Calculated properties

low-density amorphous InGaZnO<sub>4</sub> (4.75 g/cm³), Zn atom (bonded to 4 O; 3.10 Å from the defect) at interstitial H (charge -1; as H on metal; nearest metals Ga at 1.6 Å, In at 2.9 Å, Zn at 2.9 Å, In at 3.1 Å and Zn at 3.1 Å)
functional: HSE06 on r²SCAN geometries
remark: such values missed their lab check; a learned potential made the glass; the structure isn't a minimum in HSE06; usually not the lowest form at this charge; includes a lasting rearrangement of the glass
electric quadrupole interaction constant C_Q(⁶⁷Zn): 18.5 MHz

amorphous 1:1:4 indium-gallium-zinc oxide, Zn atom (bonded to 4 O at 1.94 to 2.06 Å), defect-free, quenched sample 3
functional: LAK on r²SCAN geometries
remark: such values missed their lab check; a learned potential made the glass
electric quadrupole interaction constant C_Q(⁶⁷Zn): 12.7 MHz

In-Zn-O in the amorphous phase (In:Zn at. ratio 1:3), Zn atom (bonded to 5 O; 3.85 Å from the defect) at interstitial H (charge -1; as a hydroxyl; nearest metals Zn at 2.2 Å, Zn at 2.4 Å, Zn at 2.4 Å, In at 2.6 Å and Zn at 2.7 Å)
functional: HSE06 on r²SCAN geometries
remark: such values missed their lab check; a learned potential made the glass; it may ionize in a larger cell; metals trap two of the electrons, and in HSE06 such forms are almost never as stable as charge +1; includes a lasting rearrangement of the glass
electric quadrupole interaction constant C_Q(⁶⁷Zn): -13.2 MHz